beta-gallium oxide, Li–C complex (Li_{i}–C_{O}), charge -1, on the O site with 4 Ga at 1.87 to 2.07 Å, atom: Li with 3 O at 1.80 to 1.89 Å, 1 C at 2.21 Å and 2 Ga at 2.25 to 2.30 Å, part of the defect by PBEsol ΔSCF on r2SCAN geometries (remark: such values missed their lab check, which had only other elements) -> Li 1s BE shift referenced to the lithium-on-gallium defect with charge -2 0.73 eV
short-circuited TiB2(0001)/Hf0.5Zr0.5O2(001)/TiB2(0001) capacitor with a polar Pca2_1 film and Ti-terminated electrodes, monodomain ordered-alloy ferroelectric 8 cation layers thick, AlB2-type TiB2 constrained to its in-plane lattice, abrupt interfaces, polarization with respect to Fm-3m fluorite by TASK on r2SCAN+rVV10 geometries (remark: the same calculation in HSE06 missed its lab check; a band edge is near the Fermi level in r2SCAN+rVV10, so carriers may spill into the film; electrons in the film probably pin an interface's barrier) -> electron barrier Φe at the interface with positive bound polarization charge 0.02 eV
(dimethylamino)silane (DMAS) adsorbed on the bare RuO2(110) surface, molecular adsorption, coverage 0.85 nm⁻² by r2SCAN+rVV10 (remark: the slab's magnetism is unchecked; the slab's magnetism is probably much exaggerated; at best metastable, as a reacted form is lower in r2SCAN+rVV10) -> deformation energy of the surface 0.28 eV, molecular deformation energy on adsorption 0.37 eV, interaction energy of the strained adsorbate and surface in the distortion/interaction analysis -2.52 eV, E_ads,nl (nonlocal dispersion part of the adsorption energy) -0.57 eV
the second intermediate in the aqueous cleavage of the Si-N bond of Si(NH2)(OH)2-NH2 (a cluster model of silicon nitride) by F⁻ with NH4⁺, 3 further explicit waters, etchant at 1 mol/L, its parts already together, associative path; at this point: adduct by ωB97M-V/SMD//B3LYP-D4 -> Si-N Wiberg bond order (bond to the leaving group) 0.42, IAO-derived charge of the silicon center 1.86 e, leaving-nitrogen IAO charge -0.77 e, Wiberg bond index of the newly formed Si–F bond 0.50
amorphous In-Zn oxide (In:Zn = 1:1), O atom (neighbours Zn at 1.95 Å (which has 4 O), Zn at 1.99 Å (4 O), In at 2.11 Å (5 O), Zn at 2.21 Å (5 O); 3.24 Å from the defect) at an O vacancy holding one H (charge -1; as H on metal; the missing O was bonded to 1 In and 2 Zn; nearest metals Zn at 1.8 Å, In at 2.4 Å, Zn at 2.4 Å, In at 3.4 Å and Zn at 3.7 Å) by r²SCAN (remark: such values missed their lab check; a learned potential made the glass; it may ionize in a larger cell; metals trap two of the electrons, and in HSE06 such forms are almost never as stable as charge +1; the sign means little, as η is near 1) -> nuclear quadrupole coupling constant C_Q of ¹⁷O -3.31 MHz, η (EFG) 0.95
a-In–Ga–Zn–O with cation ratio In:Ga:Zn = 3:1:1, O atom (bonded to 3 In and 1 Ga; to 2 In and 1 Ga without the defect; 3.06 Å from the defect) at an O vacancy (charge 0; the missing O was bonded to 2 In, 1 Ga and 1 Zn; nearest metals Ga at 1.4 Å, In at 2.0 Å, In at 2.2 Å, Zn at 2.6 Å and Ga at 3.2 Å) by LAK on r2SCAN geometries (remark: such values missed their lab check; a learned potential made the glass; it may ionize in a larger cell) -> nuclear quadrupole coupling constant C_Q of ¹⁷O 3.04 MHz
c-boron nitride, C–C complex (C_{B}–C_{B}), charge 0, atom: N with 3 B at 1.48 to 1.49 Å, 2.3 Å from the defect by HSE06 ΔSCF on r2SCAN geometries (remark: such values missed their lab check) -> N 1s core-electron binding energy shift (ΔCEBE) relative to the pristine lattice -2.17 eV
missing N atom near the interface of an Al2O3 film on Al0.25Ga0.75N(0001), Ga-face (0001) Al0.25Ga0.75N against Al2O3, interface 1, 1.5 Å into the Al0.25Ga0.75N, local environment 1 Al + 3 Ga by HISS (remark: one site in one model; the defect moves or rebonds away from this site; a lower state of another sort isn't counted; not converged with the cell's size; the same calculation in HSE06 missed its lab check) -> effective correlation energy U for defect charge q = +2 -0.07 eV
Co [P63/mmc], free-standing 2.98 nm thick (10-10) film, 28 atomic layers, both faces Co-terminated and cut 0.71 Å above the next layer, 300 K, current along [0001] by RPBE on rescaled PBEsol geometries (remark: not checked against measurements; a lower magnetic state may have been missed) -> width-normalised Sharvin conductance GSh/W 41.4 G₀/nm, specific ballistic conductance Gb/A 1.05 ×10¹⁵ S/m², ballistic conductance per unit area relative to bulk 0.787, conductivity normalised by its bulk value at the same constant τ 0.681, majority-spin fraction of the ballistic conductance 33 %
monoclinic HfO2 [P21/c], F on O's site next to Lu on Hf's site, charge -1, spin 1/2, on the O site with 3 Hf at a mean 2.08 Å, about C1 symmetry, nucleus: Hf with 7 O at 2.04 to 2.24 Å, 3.53 Å from the atom with the most spin by HSE06 -> atomic spin population (Voronoi partitioning) 0.010 electrons, atomic d spin population ρd (PAW sphere) 0.010 electrons
Ti(C6H6)2 coadsorbed with a pre-existing C6H6 adlayer (1.7 per nm²) on Si-terminated C54-TiSi2(111), cell cross-section 1.82 nm^2 by optB88-vdW//rev-vdW-DF2 (remark: the same calculation in rev-vdW-DF2 missed its lab check on clean surfaces) -> adsorption energy E_ads (negative = bound) -1.48 eV
first intermediate in HF-induced Hf–O bond rupture in water for a Hf(OH)3–OHf(OH)3 cluster representing HfO2, 4 further explicit waters, etchant at 1 mol/L, a path on which the metal first binds the new group; at this point: with the bond whole and a new group other than water on the metal by B3LYP-D4/C-PCM -> Hf–O_LG distance (LG: leaving group) 2.202 Å, interatomic distance between Hf and F in the new bond 2.019 Å, angle between the newly bound group and the leaving group at the reaction center 87 °
Ge/NiAl(110) (single adatom, bare surface) by transition-state theory on r2SCAN+rVV10 (remark: this method missed its lab check on barriers) -> hopping rate per path in the easiest direction at 25 °C 540000 s⁻¹, hopping rate per path in the easiest direction at 100 °C 1.3e+07 s⁻¹, hopping rate per path in the easiest direction at 250 °C 4.7e+08 s⁻¹, hopping rate per path in the easiest direction at 400 °C 3.4e+09 s⁻¹
a-InGaZnO4 cooled at a rate of 270 × 10¹² K/s, Zn atom (neighbours O at 1.93, 2.01 and 2.02 Å; H at 1.65 Å; nearest metal Zn at 2.98 Å; 1.65 Å from the defect) at an O vacancy with one H 4.0 Å away (charge +1; as H on metal; the missing O was bonded to 1 In and 2 Zn; the metals nearest to the vacant site are Zn at 1.8 Å, In at 2.2 Å, Zn at 2.3 Å, In at 2.8 Å and Ga at 3.1 Å) by HSE06 ΔSCF on r2SCAN geometries (remark: not checked against measurements; a learned potential made the glass; includes a lasting rearrangement of the glass; without the cell's charged background, about 0.2 eV higher per unit of positive charge) -> Zn 2p BE shift vs. mean Zn BE of the defect-free film 0.27 eV
Si (silicon), Cr–Ga complex (Cr_{i}–Ga_{Si}), charge 0, spin 5/2, about C3v symmetry, nucleus: Si with 4 Si at 2.35 to 2.36 Å, 4.55 Å from the atom with the most spin, mean of 3 alike by HSE06 (remark: the isotropic part lacks core polarization) -> weakest principal silicon-29 hyperfine coupling -2.42 MHz, middle principal silicon-29 HFC value by magnitude -2.56 MHz, largest-magnitude principal value of the ²⁹Si hyperfine tensor -3.05 MHz
alpha-alumina [R-3c, No. 167], Y–N complex (Y_{Al}–N_{O}), charge 0, spin 1/2, about C1 symmetry, nucleus: Al with 5 O at 1.83 to 1.99 Å and 1 N at 1.92 Å, 1.92 Å from the atom with the most spin by HSE06 (remark: the isotropic part lacks core polarization) -> aluminum-27 A-tensor principal value closest to zero -23.2 MHz, aluminum-27 A-tensor principal value ranked second by magnitude -27.2 MHz, largest-magnitude principal component of A(²⁷Al) -27.3 MHz